With rMGGAC, we obtain for tetragonal La₂MgN₂ (I4/mmm) an electronic density of states near the Fermi level (within about 0.4 eV) of 0.329 states/eV per atom.